formula	system	functional	remark	result
unsupported 8-cation-layer (011) slab cleaved from ferroelectric o-HfO₂ (Pca21)	polar c axis, +1.5% in-plane biaxial strain, unpassivated	r²SCAN on r²SCAN+rVV10 geometries	not checked against measurements; it may have no barrier to the lower form; only metastable	vacuum-level shift on going from the negatively to the positively polarised face -1.72 eV
unsupported 8-cation-layer (101) slab cleaved from ferroelectric o-Hf₀.₅Zr₀.₅O₂ (Pca21)	polar axis: c, ordering: alternate Hf and Zr planes, adsorbates per 37 Å²: 1 NH₂⁻ on positive face, 1 H⁺ on negative face	HSE06 on r²SCAN+rVV10 geometries	not checked against measurements; sensitive to the arrangement of H	vacuum-level shift on going from the negatively to the positively polarised face 0.51 eV; change in ionization potential relative to the bare film (from the bulk VBM, averaged over both surfaces) -0.38 eV
unsupported 8-cation-layer (101) slab cleaved from ferroelectric o-ZrO₂ (Pca21)	polar along c, added NH₂⁻/H⁺ ion pairs at 1 per 37 Å² cell, anion on the positive face and cation on the negative	r²SCAN+rVV10	not checked against measurements; sensitive to the arrangement of H	vacuum-level shift on going from the negatively to the positively polarised face 0.17 eV; change in ionization potential relative to the bare film (from the bulk VBM, averaged over both surfaces) -0.53 eV